DFT (r2SCAN) gives LiSc5In3 in No. 193 a bulk modulus of 65 GPa. BSE on r2SCAN predicts that Mg3HgO4 in Pmn21 has a linear dichroism of the O K edge of 1.43 Mb and a depth of the O K edge's first peak under the conduction band by the Bethe-Salpeter equation of 0.5 eV. HSEsol predicts that Zn3Mo2O9 in No. 11 has a net moment of 0.00 μB per atom. r2SCAN+rVV10 predicts that a Ca3(BO3)P(10-12) slab in No. 194 has an ionization potential of 2.67 eV.